Simulation summary

r2SCAN+rVV10 gives VAuRb2S4 (Fddd, No. 70) a quadrupole coupling size (V) of 0.242 MHz, a highest NQR line (V) of 0.050 MHz, a field gradient Vzz (S) of 7.46 ×10²¹ V/m², a field gradient's asymmetry (S) of 0.69, a quadrupole coupling size (S) of 12.5 MHz and a highest NQR line (S) of 6.73 MHz.